Within DFT-PBEsol, Ca2NI(11-20) surface [R-3m, #166] (3.8 Å film) is found to have an average nearest-neighbor distance of 2.464 angstrom, a slab thickness d between the centres of the outermost atoms of 2.887 angstrom and a shortest interatomic distance d_min of 2.209 angstrom.
Within WC, NiPtLaSi2 [I4mm, #107] is found to have a D(E) averaged from about 0.2 eV below to about 0.2 eV above EF of 0.435 states/eV per atom.